First-principles data

- the aqueous conversion of [LaF4(OH)(H2O)]²⁻ (octahedral, singlet) to [LaF4(OH)(H2O)2]²⁻ (capped trigonal prismatic, singlet), balanced by liquid water: ωB97M-V/SMD//B3LYP-D4 with 12 explicit outer waters and a learned potential's vibrations (remark: not checked against measurements; unsure by about 10 kJ/mol) standard ΔG at 25 °C 19.0 kJ mol⁻¹
- aqueous conversion of [Co(C2H2N3)(H2O)5]⁺ (octahedral, quartet, ligand bound by 1 ring N) to [Co(C2H2N3)(H2O)4]⁺ (trigonal bipyramidal, quartet, ligand bound by 1 ring N), balanced by liquid water; ligand, in any protonation state: 1,2,4-triazole: ωB97M-V/SMD//B3LYP-D4 with no outer waters (remark: not checked against measurements) standard ΔG at 25 °C 14.0 kJ mol⁻¹
- aqueous conversion of [WO(OH)3(H2O)2] (octahedral, doublet) to [WO(OH)3(H2O)] (trigonal bipyramidal, doublet), water gained or lost referenced to the liquid: ωB97M-V/SMD//B3LYP-D4 with 12 explicit outer waters and a learned potential's vibrations (remark: not checked against measurements; unsure by about 10 kJ/mol) standard ΔG at 25 °C 18.0 kJ mol⁻¹
- aqueous conversion of [VOF3(H2O)2] (distorted octahedral, singlet) to [VOF3(H2O)] (square pyramidal, singlet), water gained or lost referenced to the liquid: r²SCAN-D4/SMD//B3LYP-D4 with no outer waters (remark: not checked against measurements) standard ΔG at 25 °C 4.8 kJ mol⁻¹
- the aqueous conversion of [Ge(C4H4O6)(OH)3(H2O)]⁻ (octahedral, singlet, ligand bound by 1 alcohol O and 1 carboxyl O, protonated at alcohol O and carboxyl O) to [Ge(C4H4O6)(OH)3]⁻ (trigonal bipyramidal, singlet, ligand bound by 1 alcohol O and 1 carboxyl O, protonated at alcohol O and carboxyl O), balanced by liquid water; ligand, in any protonation state: L-tartrate: ωB97M-V/SMD//B3LYP-D4 with 12 explicit outer waters and a learned potential's vibrations (remark: not checked against measurements; unsure by about 10 kJ/mol) standard ΔG at 25 °C 15.0 kJ mol⁻¹
- aqueous conversion of [VO(C3H2O4)(OH)(H2O)2] (distorted octahedral, singlet, ligand bound by 2 carboxyl O) to [VO2(C3H3O4)(H2O)2] (trigonal bipyramidal, singlet, ligand bound by 1 carboxyl O, protonated at carboxyl O), balanced by liquid water; ligand, in any protonation state: malonate: r²SCAN-D4/SMD//B3LYP-D4 with no outer waters (remark: not checked against measurements) standard ΔG at 25 °C 13.2 kJ mol⁻¹
- the aqueous conversion of [Ba(C2H6O7P2)(H2O)6] (distorted capped square antiprismatic, singlet, ligand bound by 1 alcohol OH and 2 phosphoryl O, protonated at coordinated alcohol O and phosphoryl O ×2) to [Ba(C2H6O7P2)(H2O)7] (capped square antiprismatic, singlet, ligand bound by 2 phosphoryl O, protonated at alcohol O and phosphoryl O ×2), balanced by liquid water; ligand, in any protonation state: 1-hydroxyethane-1,1-diphosphonate: LC-ωPBE-D3(BJ)/SMD//B3LYP-D4 with no outer waters (remark: not checked against measurements) standard ΔG at 25 °C 20.8 kJ mol⁻¹
- aqueous conversion of [Zr(HPO4)(OH)3(H2O)2]⁻ (distorted octahedral, singlet, ligand bound by 1 phosphoryl O, protonated at phosphoryl O) to [Zr(HPO4)(OH)3(H2O)]⁻ (octahedral, singlet, ligand bound by 2 phosphoryl O, protonated at phosphoryl O), balanced by liquid water; ligand, in any protonation state: phosphate: r²SCAN-D4/SMD//B3LYP-D4 with no outer waters (remark: not checked against measurements) standard ΔG at 25 °C 5.9 kJ mol⁻¹
- aqueous conversion of [Pb(C3H4N2)(OH)(H2O)2]⁺ (distorted seesaw, singlet, ligand bound by 1 ring N, protonated at ring N) to [Pb(C3H4N2)(OH)(H2O)]⁺ (trigonal pyramidal, singlet, ligand bound by 1 ring N, protonated at ring N), balanced by liquid water; ligand, in any protonation state: pyrazole: LC-ωPBE-D3(BJ)/SMD//B3LYP-D4 with no outer waters (remark: not checked against measurements) standard ΔG at 25 °C -5.6 kJ mol⁻¹
- aqueous conversion of [TeCl5]⁻ (distorted square pyramidal, singlet) to [TeCl5(H2O)]⁻ (octahedral, singlet), water gained or lost referenced to the liquid: ωB97M-V/SMD//B3LYP-D4 with no outer waters (remark: not checked against measurements) standard ΔG at 25 °C 14.0 kJ mol⁻¹
- aqueous conversion of [RuO2(H2O)4]²⁺ (octahedral, triplet) to [RuO(OH)2(H2O)3]²⁺ (octahedral, singlet), water gained or lost referenced to the liquid: PBE0-D3(BJ)/SMD//B3LYP-D4 with no outer waters (remark: not checked against measurements) standard ΔG at 25 °C 21.9 kJ mol⁻¹
- aqueous conversion of [Cu(C3H4N2)2]⁺ (linear, singlet, ligand bound by 2 ring N, protonated at ring N ×2) to [Cu(C3H4N2)2(H2O)]⁺ (T-shaped, singlet, ligand bound by 2 ring N, protonated at ring N ×2), balanced by liquid water; ligand, in any protonation state: pyrazole: ωB97M-V/SMD//B3LYP-D4 with no outer waters (remark: not checked against measurements) standard ΔG at 25 °C 9.3 kJ mol⁻¹
- the aqueous conversion of [TiOCl2(OH)(H2O)2]⁻ (distorted octahedral, singlet) to [TiOCl2(OH)(H2O)]⁻ (square pyramidal, singlet), balanced by liquid water: ωB97M-V/SMD//B3LYP-D4 with no outer waters (remark: not checked against measurements) standard ΔG at 25 °C -2.3 kJ mol⁻¹
- the aqueous conversion of [Cu(C4H4O6)(H2O)3] (octahedral, doublet, ligand bound by 1 alcohol OH and 2 carboxyl O, protonated at alcohol O and coordinated alcohol O) to [Cu(C4H4O6)(H2O)2] (square pyramidal, doublet, ligand bound by 1 alcohol OH and 2 carboxyl O, protonated at alcohol O and coordinated alcohol O), balanced by liquid water; ligand, in any protonation state: L-tartrate: PBE0-D3(BJ)/SMD//B3LYP-D4 with no outer waters (remark: not checked against measurements) standard ΔG at 25 °C 1.0 kJ mol⁻¹
- the aqueous conversion of [Hf(C2H4NO2)(OH)5]²⁻ (pentagonal bipyramidal, singlet, ligand bound by 1 amine N and 1 carboxyl O) to [Hf(C2H4NO2)(OH)5]²⁻ (octahedral, singlet, ligand bound by 1 amine N), ligand, in any protonation state: glycinate: ωB97M-V/SMD//B3LYP-D4 with no outer waters (remark: not checked against measurements) standard ΔG at 25 °C 9.0 kJ mol⁻¹
- aqueous conversion of [SbF(OH)4]²⁻ (distorted square pyramidal, singlet) to [SbOF(OH)2]²⁻ (seesaw, singlet), water gained or lost referenced to the liquid: LC-ωPBE-D3(BJ)/SMD//B3LYP-D4 with no outer waters (remark: not checked against measurements) standard ΔG at 25 °C -3.8 kJ mol⁻¹
- aqueous conversion of [Zn(H2P2O7)(H2O)4] (octahedral, singlet, ligand bound by 2 phosphoryl O, protonated at phosphoryl O ×2) to [Zn(H2P2O7)(H2O)5] (octahedral, singlet, ligand bound by 1 phosphoryl O, protonated at phosphoryl O ×2), balanced by liquid water; ligand, in any protonation state: pyrophosphate: PBE0-D3(BJ)/SMD//B3LYP-D4 with no outer waters (remark: not checked against measurements) standard ΔG at 25 °C 6.8 kJ mol⁻¹
- aqueous conversion of [Mn(H3SiO4)(H2O)5]⁺ (octahedral, sextet, ligand bound by 1 O, protonated at O ×3) to [Mn(H3SiO4)(H2O)4]⁺ (trigonal bipyramidal, sextet, ligand bound by 1 O, protonated at O ×3), balanced by liquid water; ligand, in any protonation state: silicate: LC-ωPBE-D3(BJ)/SMD//B3LYP-D4 with no outer waters (remark: not checked against measurements) standard ΔG at 25 °C -0.1 kJ mol⁻¹
- aqueous conversion of [Fe(NH2OH)(H2O)5]³⁺ (octahedral, sextet, ligand bound by 1 O on N, protonated at amine N) to [Fe(NH2OH)(H2O)6]³⁺ (capped octahedral, sextet, ligand bound by 1 O on N, protonated at amine N), balanced by liquid water; ligand, in any protonation state: hydroxylamine: ωB97M-V/SMD//B3LYP-D4 with no outer waters (remark: not checked against measurements) standard ΔG at 25 °C 42.2 kJ mol⁻¹
- aqueous conversion of [BaCl(OH)(H2O)7] (distorted tricapped trigonal prismatic, singlet) to [BaCl(OH)(H2O)3] (trigonal bipyramidal, singlet), water gained or lost referenced to the liquid: PBE0-D3(BJ)/SMD//B3LYP-D4 with no outer waters (remark: not checked against measurements) standard ΔG at 25 °C 5.1 kJ mol⁻¹
- the aqueous conversion of [Si(C3H2O4)2(OH)(H2O)]⁻ (octahedral, singlet, ligand bound by 4 carboxyl O) to [Si(C3H2O4)2(OH)]⁻ (trigonal bipyramidal, singlet, ligand bound by 4 carboxyl O), balanced by liquid water; ligand, in any protonation state: malonate: r²SCAN-D4/SMD//B3LYP-D4 with no outer waters (remark: not checked against measurements) standard ΔG at 25 °C -9.2 kJ mol⁻¹
- aqueous conversion of [Y(C5H7O2)(H2O)6]²⁺ (dodecahedral, singlet, ligand bound by 2 carbonyl O) to [Y(C5H7O2)(H2O)7]²⁺ (tricapped trigonal prismatic, singlet, ligand bound by 2 carbonyl O), balanced by liquid water; ligand, in any protonation state: acetylacetonate: LC-ωPBE-D3(BJ)/SMD//B3LYP-D4 with no outer waters (remark: not checked against measurements) standard ΔG at 25 °C 19.4 kJ mol⁻¹
- aqueous conversion of [Cu(S2O3)(H2O)3]⁻ (tetrahedral, singlet, ligand bound by 1 S) to [Cu(S2O3)(H2O)2]⁻ (T-shaped, singlet, ligand bound by 1 S), balanced by liquid water; ligand, in any protonation state: thiosulfate: ωB97M-V/SMD//B3LYP-D4 with 12 explicit outer waters and a learned potential's vibrations (remark: not checked against measurements; unsure by about 10 kJ/mol) standard ΔG at 25 °C 4.0 kJ mol⁻¹
- aqueous conversion of [Fe(C3H4N2)(OH)(H2O)4]⁺ (octahedral, quintet, ligand bound by 1 ring N, protonated at ring N) to [Fe(C3H4N2)(OH)(H2O)2]⁺ (tetrahedral, quintet, ligand bound by 1 ring N, protonated at ring N), balanced by liquid water; ligand, in any protonation state: pyrazole: ωB97M-V/SMD//B3LYP-D4 with no outer waters (remark: not checked against measurements) standard ΔG at 25 °C 17.3 kJ mol⁻¹